{"compound": "amorphous SiO2 with 4.1 Si-CH3 per nm²", "system": "surface Si atom (bonded to 2 O and C, and to F of the adsorbate; 1.9 Å below the adsorbate-free surface's top heavy atom) beside reacted F2 (split into F (on Si) and CH3F (with CH3 from the slab, with no bond to the surface)), coverage 0.69 per nm²", "method": "HSE06 ΔSCF on r2SCAN+rVV10 geometries", "remark": "its lab check passed, but had no case like this; one small patch, and a learned potential made the glass; other products may be lower", "core-level Si 2p3/2 binding energy (from the vacuum level of the adsorbate-free surface, calibrated to one measured line) [eV]": 107.75, "core-level Si 2p3/2 binding-energy shift (relative to the substrate's own line) [eV]": -0.35}
{"compound": "bare NiSi(010), in the setting Pnma, whose b is the shortest axis", "system": "surface Si atom (bonded to 4 Ni and Si, and to N of the adsorbate; 0.2 Å above the adsorbate-free surface's top heavy atom) beside intact adsorbed NH2, coverage 0.89 per nm²", "method": "PBEsol ΔSCF on r2SCAN+rVV10 geometries", "remark": "its lab check passed, but had no case like this; the thin slab distorts; the surface is metastable, as it has a lower form", "core-level Si 2p3/2 binding energy (from the Fermi level, calibrated to one measured line) [eV]": 99.79, "core-level Si 2p3/2 binding-energy shift (relative to the substrate's own line) [eV]": 0.02}
{"compound": "clean Co(0001) surface", "system": "Si atom (in H5NSi3; bonded to 2 H and N, and to 3 Co of the surface; one of 2 alike) of reacted trisilylamine (split into H8NSi3 (on Co) and H (on Co)), surface coverage 1.19 nm⁻²", "method": "r2SCAN ΔSCF on r2SCAN+rVV10 geometries", "remark": "its lab check passed, but had no case like this; other products may be lower", "core-level Si 2p3/2 binding energy (from the Fermi level, calibrated to one measured line) [eV]": 100.03}
{"compound": "bare Si(100), with buckled dimers (p(2×2))", "system": "surface Si atom (bonded to 3 Si, and to C of the adsorbate; 0.3 Å below the adsorbate-free surface's top heavy atom) beside reacted Si(OEt)4 (split into C6H15O3Si (on Si) and C2H5O (on Si)), coverage 0.85 per nm²", "method": "HSE06 ΔSCF on r2SCAN+rVV10 geometries", "remark": "its lab check passed, but had no case like this; other products may be lower", "core-level Si 2p3/2 binding energy (from the vacuum level of the adsorbate-free surface, calibrated to one measured line) [eV]": 104.73, "core-level Si 2p3/2 binding-energy shift (relative to the substrate's own line) [eV]": 0.43}
{"compound": "surface-hydroxylated m-HfO2(-111) (2.3 OH_t and 2.3 OH_br per nm²)", "system": "Si atom (bonded to 3 H and N, and to O of the surface) of intact adsorbed SiH3(NiPr2), surface coverage 0.76 nm⁻²", "method": "HSE06 ΔSCF on r2SCAN+rVV10 geometries", "remark": "its lab check passed, but had no case like this", "core-level Si 2p3/2 binding energy (from the vacuum level of the adsorbate-free surface, calibrated to one measured line) [eV]": 105.98}
{"compound": "bare alpha-Al2O3 (0001)", "system": "Si atom (bonded to 3 C and Cl) of intact adsorbed SiMe3Cl, surface coverage 0.73 nm⁻²", "method": "HSE06 ΔSCF on r2SCAN+rVV10 geometries", "remark": "its lab check passed, but had no case like this; at best metastable, as a reacted form is lower", "core-level Si 2p3/2 binding energy (from the vacuum level of the adsorbate-free surface, calibrated to one measured line) [eV]": 107.09}
{"compound": "clean CoSi2(111) with the surface stacking sequence Si/Co/Si", "system": "surface Si atom (bonded to 3 Co and 3 Si, and to C of the adsorbate; 0.1 Å below the adsorbate-free surface's top heavy atom) beside intact adsorbed pyrrole, surface coverage 0.91 nm⁻²", "method": "r2SCAN ΔSCF on r2SCAN+rVV10 geometries", "remark": "its lab check passed, but had no case like this", "core-level Si 2p3/2 binding energy (from the Fermi level, calibrated to one measured line) [eV]": 99.19, "core-level Si 2p3/2 binding-energy shift (relative to the substrate's own line) [eV]": -0.20, "initial-state part of the Si 2p3/2 shift (relative to the substrate's own line) [eV]": -0.05, "final-state (screening) part of the Si 2p3/2 shift (relative to the substrate's own line) [eV]": -0.15}
{"compound": "clean amorphous InGaZnO4 surface", "system": "Si atom (in C2H8NSi; bonded to 2 H and N, and to O of the surface) of reacted SiH3(NMe2) (split into C2H8NSi (on O and Zn) and H (on Ga)), surface coverage 0.86 nm⁻²", "method": "HSE06 ΔSCF on r2SCAN+rVV10 geometries", "remark": "its lab check passed, but had no case like this; one small patch, and a learned potential made the glass; other products may be lower", "core-level Si 2p3/2 binding energy (from the vacuum level of the adsorbate-free surface, calibrated to one measured line) [eV]": 107.60}